DFT results

## hexagonal lanthana (space group P-3m1), N–Ge defect pair (N_O–Ge_La), charge +3, spin 1/2, on the O site with 4 La at a mean 2.39 Å, about C1 symmetry, nucleus: La with 6 O at 2.29 to 2.76 Å and 1 N at 2.71 Å, 2.71 Å from the atom with the most spin
HSE results
remark: the isotropic part lacks core polarization
principal ¹³⁹La hyperfine value (smallest in size): 2.49 MHz
principal ¹³⁹La hyperfine value (middle in size): -8.54 MHz
principal ¹³⁹La hyperfine value (largest in size): -10.6 MHz

## alpha-Al2O3 (space group R-3c), Ge on Al's site next to La on Al's site, charge +2, spin 1/2, about C1 symmetry, nucleus: La with 11 O at 2.13 to 3.04 Å, part of the defect, 4.13 Å from the atom with the most spin
HSE results
remark: the isotropic part lacks core polarization
principal ¹³⁹La hyperfine value (smallest in size): -0.41 MHz
principal ¹³⁹La hyperfine value (middle in size): -0.96 MHz
principal ¹³⁹La hyperfine value (largest in size): 134 MHz